First-principles data

PET-OMat-S (machine-learned potential) predicts that CrTi2NbN4 (I-4m2) has a lowest q = 0 optical phonon frequency ν_opt (minus sign if imaginary) of -46.45 1/cm.